Calculations on orthorhombic Sc₂Zr₃IrPt₂ (Cmcm) with r2SCAN meta-GGA yield a calculated energy band gap of 0.00 eV.
Calculations on tetragonal TlPb₂O₂Br (P4/nmm) with HSE06+D3 yield a calculated energy band gap of 1.26 eV.
With HSE06 hybrid DFT, we obtain for orthorhombic Sb2Se3 (Pnma) a calculated energy band gap of 1.40 eV. Measurements on Sb2Se3 (Pnma) find a band gap of 1.2 eV (300 K).
Calculations on monoclinic TiNbMoB₆ (Cm) with r2SCAN meta-GGA yield a calculated energy band gap of 0.00 eV.
With HSE06 hybrid DFT, we obtain for orthorhombic Li₂GeS₃ (Cmc2₁) a calculated energy band gap of 3.50 eV.
With HSE06 hybrid DFT, we obtain for orthorhombic TlAsS₃ (Immm) a calculated energy band gap of 1.96 eV.
Calculations on monoclinic Na₂ZrTeO₆ (P2₁/c) with HSE06 hybrid DFT yield a calculated energy band gap of 4.62 eV.
Calculations on rhombohedral NaBa₃TaO₆ (R3̄c) with an optimally tuned hybrid with spin-orbit coupling yield a calculated energy band gap of 5.68 eV.